First-principles data

Crystal, Symmetry, Case, Functional, Result
Sc-Co-Ni-Zn compound Sc2CoNiZn2, C2/m, -, r²SCAN, crystallographic density Dx 6.348 g/cm^3; mean nearest-neighbor separation 2.601 Å
C12H24As2Te2, P-1, -, r2SCAN+D3(BJ), crystallographic density Dx 2.261 g/cm^3; mean nearest-neighbor separation 1.199 Å; lattice parameter along the a axis 4.658 Å; unit cell dimension b 6.871 Å; c-axis length 13.59 Å; d_avg (As site to first-shell neighbours) 1.529 Å
Ti6GeSb, Pm-3, -, r²SCAN, crystallographic density Dx 5.964 g/cm^3; mean nearest-neighbor separation 2.594 Å; lattice parameter along the a axis 5.118 Å; average Ti-site bond length (14 nearest neighbors) 2.974 Å
Pa-Ru-In compound PaRu2In, Fm-3m, under biaxial strain of -1.6% in the (001) plane, PBEsol, crystallographic density Dx 12.70 g/cm^3; mean nearest-neighbor separation 2.856 Å; shortest Pa–neighbor distance in the first coordination shell 2.856 Å; first-shell Pa bond distance (max.) 2.856 Å; ε⊥ (normal to the (001) plane) 2.929 %
La4Sr4Sb3As, Amm2, -, PBEsol, crystallographic density Dx 5.744 g/cm^3; mean nearest-neighbor separation 3.257 Å; lattice parameter along the a axis 6.617 Å; unit cell dimension b 6.606 Å; c-axis length 17.81 Å; d_avg (Sr site to first-shell neighbours) 3.678 Å
Fe-Pt-Ni compound Fe5Pt4Ni, Pmmm, -, PBEsol, crystallographic density Dx 14.37 g/cm^3; mean nearest-neighbor separation 2.564 Å; lattice parameter along the a axis 2.659 Å; unit cell dimension b 3.676 Å; c-axis length 13.22 Å; average Fe-site bond length (12 nearest neighbors) 2.635 Å
Ta6WMo, Cmmm, -, r²SCAN, crystallographic density Dx 16.24 g/cm^3; mean nearest-neighbor separation 2.807 Å
thulium cesium telluride (TmCsTe2), R-3m, -, PBEsol, crystallographic density Dx 6.107 g/cm^3; mean nearest-neighbor separation 3.237 Å; lattice parameter along the a axis 4.472 Å; c-axis length 26.24 Å; average Cs-site bond length (6 nearest neighbors) 3.750 Å
Ag2B2S3Se, P1, "P1 ordered phase, 40% dissimilar pairs", HSE06, crystallographic density Dx 5.111 g/cm^3; mean nearest-neighbor separation 2.106 Å; lattice parameter along the a axis 5.566 Å; unit cell dimension b 5.759 Å; c-axis length 9.867 Å
V-Ag compound V7Ag, I4/mmm, -, r²SCAN, crystallographic density Dx 7.021 g/cm^3; mean nearest-neighbor separation 2.556 Å; lattice parameter along the a axis 4.246 Å; c-axis length 12.19 Å; average Ag-site bond length (8 nearest neighbors) 2.670 Å
HfZrSe2Te2, P2/m, -, r2SCAN+rVV10, crystallographic density Dx 6.649 g/cm^3; mean nearest-neighbor separation 2.745 Å; lattice parameter along the a axis 6.587 Å; unit cell dimension b 3.874 Å; c-axis length 6.694 Å; angle between the a and c axes of the conventional cell 93.01 deg
Ta2CN, P-3m1, -, r²SCAN, crystallographic density Dx 14.78 g/cm^3; mean nearest-neighbor separation 2.196 Å; lattice parameter along the a axis 3.024 Å; c-axis length 16.51 Å; average Ta-site bond length (6 nearest neighbors) 2.223 Å
Ta-V compound Ta4V, I4/m, -, r²SCAN, crystallographic density Dx 14.94 g/cm^3; mean nearest-neighbor separation 2.753 Å; lattice parameter along the a axis 7.279 Å; c-axis length 3.250 Å; average V-site bond length (8 nearest neighbors) 2.753 Å
Zr-Ti-Cr compound Zr2Ti3Cr, R-3m, -, r²SCAN, crystallographic density Dx 5.560 g/cm^3; mean nearest-neighbor separation 2.704 Å; lattice parameter along the a axis 5.722 Å; c-axis length 11.95 Å; average Ti-site bond length (12 nearest neighbors) 2.958 Å
Ba3SiAlSn2, Imm2, -, r²SCAN, crystallographic density Dx 4.824 g/cm^3; mean nearest-neighbor separation 3.030 Å; lattice parameter along the a axis 4.544 Å; unit cell dimension b 5.235 Å; c-axis length 20.39 Å; average Si-site bond length (3 nearest neighbors) 2.646 Å
Ti-Pb compound Ti5Pb4, I4/mmm, -, PBEsol, crystallographic density Dx 9.820 g/cm^3; mean nearest-neighbor separation 2.891 Å; lattice parameter along the a axis 9.861 Å; c-axis length 3.715 Å; average Pb-site bond length (14 nearest neighbors) 3.192 Å